Simulation summary

| Formula | Space group | Method | Remark | Result |
|---|---|---|---|---|
| CaCu2S2 | Pnma | HSE06 | - | calculated band gap 2.0 eV |
| LaBi3V4O16 | C222 | r2SCAN | - | energy separation between the two highest valence bands 0.12 eV |
| W(PO4)2 | P-3m1 | HSE06 | - | calculated band gap 3.1 eV |
| CaLaPd5P2 | P4/mmm | r2SCAN | metallic, and in good metals electrons carry most of the heat | Pugh's ratio B/G 2.49; longitudinal elastic wave velocity (v_l) 4.74 km s⁻¹; transverse speed of sound 2.43 km s⁻¹; average acoustic velocity 2.72 km s⁻¹; Debye temperature θ_D 313 K; κ_ph,min 0.80 W m⁻¹ K⁻¹ |